First-principles data

With MS-PBEl, we obtain for ordered Mo$_{0.5}$W$_{0.5}$N$_2$ [P$\bar{6}$m2, hexagonal] (+1% biaxial strain parallel to (11$\bar{2}$0)) a calculated minimum direct energy gap of 1.012 eV.

With rev-vdW-DF2, we obtain for V$_2$S$_5$ (divanadium pentasulfide) [Pmmn, orthorhombic] a ΔE$_f$ of -0.63 eV/atom.

With PBEsol, we obtain for LaNi$_2$O$_4$ [I4$_1$/a, tetragonal] (remark: without LO-TO splitting) an ω$_{max}$(Γ) of 638 cm^-1.

With PET-OMAD-S (machine-learned potential), we obtain for Ta4Ti5 [I4/mmm] a ΔE$_f$ of 0.07 eV/atom.